Calculated properties

## clean m-HfO₂(-111), F atom (in F3S; bonded to S, and to Hf of the surface; F-S 1.86 Å, F-surface Hf 2.26 Å) of reacted SF4 (split into F3S (on Hf and O) and F (on Hf)), surface concentration Γ = 0.76 nm⁻²
r2SCAN ΔSCF on r2SCAN+rVV10 geometries results
remark: not checked against measurements; other products may be lower
core-level F 1s binding-energy shift (relative to F bonded to S in gaseous SF4, a mean over 4 such atoms): -3.27 eV
initial-state part of the F 1s shift (relative to F bonded to S in gaseous SF4, a mean over 4 such atoms): -1.06 eV
final-state (screening) part of the F 1s shift (relative to F bonded to S in gaseous SF4, a mean over 4 such atoms): -2.21 eV